Q: What does PBEsol on HSE06 geometries give for an As vacancy (V(As)) in zincblende gallium monoarsenide [F-43m, No. 216] (charge 0, spin 1/2, about Cs symmetry, nucleus: As with 4 Ga at 2.45 to 2.49 Å, 2.49 Å from the atom with the most spin) (remark: this charge is never the stable one)?
A: The quadrupole coupling constant e²qQ/h of ⁷⁵As is 25.2 MHz and the spin density integrated over the atom's Voronoi cell is 0.047 electrons.